Computed values

The point defect As(S) (next to 3 Ta) in S4TaW (space group P-6m2) (1 in 16) was studied in r2SCAN meta-GGA (remark: doubtful: it includes the strain energy of another functional's geometry), where its substitution energy equals 2.45 eV.
P substituting for Te (site 1 of 2) in ε-GaTe (space group P-6m2) (1 in 16) was studied in SevenNet-l3i5+D3(BJ) (machine-learned potential), where its substitution energy equals 0.36 eV.
The point defect La(Zr) (4-fold site) in HfO8TiZr2 (space group I-4) (1 in 8) was studied in WC (remark: doubtful: it includes the strain energy of another functional's geometry), where its substitution energy equals 2.91 eV.
The point defect Sn(In) in InO7ScSi2 (space group C2) (1 in 4) was studied in PET-OMat-S+D3(BJ) (machine-learned potential), where its substitution energy equals 0.93 eV.